DFT results

1. Sc2PAs (#166), (11-20) surface plane, 7.5 Å film: DFT (PBEsol) vacuum work function 4.18 eV
2. TlAgSnFCl5 (Imm2): r2SCAN meta-GGA CBM effective mass 0.61 m0
3. In2Al3P3As2 (#8), Sn_P center (next to 4 Al), 16.7% Sn: DFT (PBEsol) computed largest spacing between adjacent energy levels near the Fermi level 0.620 eV, computed HOMO-LUMO energy gap ΔE_HL 0.000 eV
4. Mo12PtGe3 (#47), Ga_Ge center (site 2 of 2), 1 in 6: r2SCAN meta-GGA near-Fermi-level density of states (DOS, window half-width ≈ 0.4 eV) 0.507 states/eV per atom
5. CdZnTe2 (#26), (110) surface plane, 7.7 Å film: HSE06 hybrid DFT mean nearest-neighbor separation 2.644 Å, film thickness (nucleus to nucleus) 5.667 Å, minimum nearest-neighbour distance 2.546 Å
6. Ga5AlP2As4 (P3m1): r2SCAN meta-GGA unit-cell parameter a 3.945 Å, lattice constant c 19.53 Å
7. SrGe2Br6 (#12): PET-MAD-S 1.6 (machine-learned potential) (remark: doubtful: it includes the strain energy of another functional's geometry) heat of formation -1.28 eV atom⁻¹
8. PtSe2 (#166), free-standing 2D crystal, 2 layers: HSE12s computed smallest direct gap 1.764 eV
9. CsKTe3 (#36): TPSSh computed bandgap 1.27 eV
10. Ag4SiSe4 (#8), (010) surface plane, 4.4 Å film: MACE-MPA-0 (machine-learned potential) surface energy per unit area 0.29 J m-2
11. MgNi2Al (Fm-3m), (110) surface, 4.1 Å film: r2SCAN meta-GGA vacuum work function 3.92 eV
12. SrLa2S2F4 (I4/mmm), Hf substituting for La, 1 in 10: DFT (PBEsol) computed largest spacing between adjacent energy levels near the Fermi level 1.609 eV, computed HOMO-LUMO energy gap ΔE_HL 0.000 eV
13. Nb2C (#62), (010) surface plane, 9.2 Å film: SCAN+rVV10 computed bandgap 0.00 eV; vs measured: bulk NbC0.5 (alloy, orthorhombic): band gap 0 eV (a metal, no gap)
14. Cu2BiInSe4 (#121): DD-r²SCANH computed largest spacing between adjacent energy levels near the Fermi level 1.395 eV, computed HOMO-LUMO energy gap ΔE_HL 1.395 eV
15. YCoBN (#129), neutral Y_i center, 32-atom cell, from the pure elements: AM05 (remark: doubtful: it includes the strain energy of another functional's geometry) formation energy E_f 7.93 eV
16. Ni2AuSe3 (P-3m1): v2-sregTM near-Fermi-level density of states (DOS, window half-width ≈ 0.4 eV) 0.355 states/eV per atom